Computed values

According to HSEsol, LaS3Sb [R3c, #161] has a volume of 32 Å³ per atom.